Formula & Symmetry & Method & Remark & Pugh ratio (K/G) & Speed of longitudinal sound waves [km/s] & Sound velocity v$_T$ (shear mode) [km/s] & Average speed of sound [km/s] & Debye temperature θ$_D$ [K] & Minimum lattice thermal conductivity [W m-1 K-1] \\
\hline
Li3PrSb2 & P-3m1 & DFT-r2SCAN & - & 1.30 & 4.27 & 2.63 & 2.90 & 306 & 0.66 \\
HfPd7 & I4/mmm & DFT-r2SCAN & metallic, and in good metals electrons carry most of the heat & 2.64 & 4.72 & 2.37 & 2.66 & 318 & 0.85 \\
AgHg$_2$InS$_4$ & Cm & r2SCAN+rVV10 & - & 4.30 & 3.41 & 1.44 & 1.63 & 166 & 0.41 \\
Tb$_5$Ru$_{19}$P$_{12}$ & P-62m & DFT-r2SCAN & metallic, and in good metals electrons carry most of the heat & 2.34 & 6.04 & 3.15 & 3.53 & 428 & 1.1 \\
TiGeF6 & Fm-3m & r2SCAN+U & - & 3.52 & 5.68 & 2.58 & 2.91 & 335 & 0.90 \\
Co$_4$RhS$_8$ & C2/m & DFT-r2SCAN & metallic, and in good metals electrons carry most of the heat & 1.92 & 5.60 & 3.10 & 3.46 & 413 & 1.1 \\
YMnPt$_6$ & P4/mmm & DFT-r2SCAN & metallic, and in good metals electrons carry most of the heat & 2.65 & 4.24 & 2.12 & 2.38 & 281 & 0.74 \\
Bi$_2$NiTiO$_6$ & R3 & r2SCAN+U & - & 2.27 & 4.64 & 2.44 & 2.73 & 351 & 0.99 \\